DFT results

When the B_Al (q = 0) defect in AlBSb2 (R3m, No. 160) (28 atoms per supercell) is calculated with SCAN, the N(E) within ~0.4 eV of EF is 0.036 states/eV per atom.

When Ca6Cu3Al20Sn (Cmm2) is calculated with RPBE, the N(E) within ~0.4 eV of EF is 0.273 states/eV per atom.

When the (1 0 0) surface of IrPdSi2 (Pmn2_1, No. 31) (5.2 Å thick layer) is calculated with DFT (LDA), the N(E) within ~0.4 eV of EF is 0.382 states/eV per atom.

When the Sn_Ti defect in titanium(II) selenide (TiSe) (Pnma, No. 62) (x_Sn = 12.5%) is calculated with DFT-PBEsol, the N(E) within ~0.4 eV of EF is 0.639 states/eV per atom.

We ran DFT-PBEsol on delta-Al3Ni2 (P-3m1, No. 164) and found that its N(E) within ~0.4 eV of EF is 0.291 states/eV per atom.

When C substituting for N (next to 3 Cr and 3 W) in VWCrN3 (P3m1) (16.7% C) is calculated with DFT (r2SCAN), the N(E) within ~0.4 eV of EF is 0.515 states/eV per atom.

We ran BLYP on NbWTe4 (P-6m2, No. 187) (remark: doubtful: the average over energy may be far from the value at the Fermi level itself, and can even change the other way) and found that its N(E) within ~0.4 eV of EF is 0.470 states/eV per atom.

We ran DFT (r2SCAN) on hexagonal close-packed strontium and found that its N(E) within ~0.4 eV of EF is 1.325 states/eV per atom.

We ran DFT (LDA) on the S_Cl defect in a sheet of yttrium monochloride (YCl) (x_S = 12.5%) (remark: doubtful) and found that its N(E) within ~0.4 eV of EF is 1.108 states/eV per atom.

We ran RPBE on a sheet of ZrTi2Se6 (remark: doubtful) and found that its N(E) within ~0.4 eV of EF is 0.208 states/eV per atom.

We ran DFT-PBEsol on the Va_C (q = 0) defect (next to 6 W) in TaW2C3 (P-6m2, No. 187) (24 atoms per supercell) and found that its N(E) within ~0.4 eV of EF is 0.349 states/eV per atom.

When a neutral Se-on-Pd antisite in PdSe2 (Pbca) (24-atom cell) is calculated with r²SCAN+rVV10, the N(E) within ~0.4 eV of EF is 0.524 states/eV per atom.

We ran DFT (r2SCAN) on ordered PtGe0.5Si0.5 (Cm, No. 8) and found that its N(E) within ~0.4 eV of EF is 0.234 states/eV per atom.

We ran DFT (LDA) on Fe3Co2Ni (P4/mmm, No. 123) (remark: doubtful) and found that its N(E) within ~0.4 eV of EF is 1.814 states/eV per atom, its spin polarisation near the Fermi level is -35.51 % and its largest local spin magnetic moment μ_spin is 2.596 μB.

When BaHfGe2Cl (Cc) is calculated with DFT-PBE, the N(E) within ~0.4 eV of EF is 0.389 states/eV per atom.

We ran PBE+D3(BJ) on L12 LaSn3 (Pm-3m) and found that its N(E) within ~0.4 eV of EF is 0.583 states/eV per atom.

When the Nb_Ta defect in TaMo2N3 (Pmm2, No. 25) (x_Nb = 25%) is calculated with DFT-PBE, the N(E) within ~0.4 eV of EF is 0.451 states/eV per atom.

When a neutral H interstitial in SrPt2 (Fd-3m) (24-atom cell) is calculated with TPSS, the N(E) within ~0.4 eV of EF is 0.544 states/eV per atom.

We ran optB88-vdW on a neutral Mo-on-W antisite in TaWMo (I4mm) (27-atom cell) and found that its N(E) within ~0.4 eV of EF is 0.446 states/eV per atom.

When NbWS3Se (P3m1, No. 156) is calculated with PW91, the N(E) within ~0.4 eV of EF is 0.377 states/eV per atom.

We ran DFT (r2SCAN) on the Ti_Zr (q = 0) defect (site 1 of 3) in HfZr3Ti2N6 (Cm, No. 8) (36 atoms per supercell) and found that its N(E) within ~0.4 eV of EF is 0.387 states/eV per atom.

When a neutral Ge vacancy (site 1 of 2) in Ti8Si5Ge3 (P2/m) (32-atom cell) is calculated with DFT-PBEsol, the N(E) within ~0.4 eV of EF is 0.646 states/eV per atom.

We ran DFT-PBEsol on the Va_Sn (q = 0) defect (site 2 of 2) in AgCu3Ni2Sn2 (Pm, No. 6) (32 atoms per supercell) and found that its N(E) within ~0.4 eV of EF is 0.467 states/eV per atom.

When Si3Ge2Sn (P3m1, No. 156) is calculated with DFT-PBEsol, the N(E) within ~0.4 eV of EF is 0.112 states/eV per atom.